Q: What does PBEsol give for the (100) facet of Hf6CN5 [No. 12] (film thickness 6.8 Å)?
A: The electronic DOS in a window of about ±0.2 eV centered on the Fermi energy is 0.292 states/eV per atom.

Task: estimate the PBE result for the (010) facet of Pt2Mo [No. 71] (film thickness 9.8 Å).
Answer: calculated band gap E_g 0.00 eV

Q: What does PBE give for the (010) facet of Al2Au2EuK [No. 8] (film thickness 7.3 Å)?
A: The surface energy σ is 0.51 J m⁻².

Task: estimate the PBEsol result for Cd(In) (site 1 of 2) in ordered In0.4Ga0.6As [No. 8] (1 out of 6).
Answer: energy of substitution 0.66 eV

Q: What does PBE give for Si(Bi) in a sheet of bismuth(III) telluride (with 7.14% silicon)?
A: The ionisation energy is 4.99 eV.

Q: What does PBE give for Mn6NdSi3Ge3 [No. 156]?
A: The ΔE_f is -0.32 eV/atom.

Q: What does LDA give for a (0001)-oriented slab of metallic lithium (roughly 10 Å in thickness, outermost Li sites occupied by Sc)?
A: The electronic DOS in a window of about ±0.2 eV centered on the Fermi energy is 1.365 states/eV per atom.

Q: What does r²SCAN give for NaKH2SeS [No. 6]?
A: The directionally averaged hole effective mass (harmonic mean) is 0.969 m_e.